Calculated properties

At the TASK level, an As dangling bond (backed by two Ga and one As) with added F near the interface of Al2O3 on As-terminated GaAs(001) (within GaAs at 1.2 Å from interface 2, formed by Al2O3 and the lower GaAs(001) surface terminated by arsenic) (remark: one site in one model; one charge is only metastable; a lower structure may be missing; the passivant doesn't stay bonded at the defect; the defect moves or rebonds away from this site; its depth differs with its charge; the same calculation in HSE06 missed its lab check) shows a thermodynamic charge-state transition energy (-1/-2) from the valence band top of GaAs of -0.34 eV.
At the DFT (r2SCAN) level, a near-interface H_i at the GaAs(001)/pseudomorphic In0.5Ga0.5P interface (distance 5.3 Å into In0.5Ga0.5P from interface 1, bonding: 1 P at q = +1, 1 Ga at q = -1) (remark: one site in one model; its depth differs with its charge; the same calculation in HSE06 missed its lab check) shows a thermodynamic charge-state transition energy (+1/-1) from the valence band top of GaAs of 0.62 eV.
At the TASK level, an As vacancy near the interface of Al0.25Ga0.75As strained in-plane to the GaAs(001) lattice (5.0 angstroms inside the Al0.25Ga0.75As from interface 1, at a site with 1 Al and 3 Ga bonds) (remark: one site in one model; includes a wider rearrangement of the stack; the same calculation in HSE06 missed its lab check) shows a thermodynamic charge-state transition energy (+1/-1) from the valence band top of GaAs of 0.62 eV.
At the hybrid DFT (HSE06) level, an O vacancy near the interface of HfO2 on GaAs(110) (0.8 Å into the amorphous HfO2 from interface 1, the upper (110) face of GaAs against HfO2, at a site bonded to 1 Ga + 2 Hf) (remark: one site in one model; the glass itself may hold the carrier; not converged with the cell's size; this method missed its lab check) shows a thermodynamic charge-state transition energy (0/-2) from the valence band top of GaAs of 1.10 eV, a trap depth below the GaAs conduction band edge, 0/-2 transition of 0.15 eV, a thermodynamic transition level ε(0/-2) relative to the valence band maximum of amorphous HfO2 of 4.58 eV and a conduction band minimum of amorphous HfO2 minus the (0/-2) charge transition level of 0.98 eV.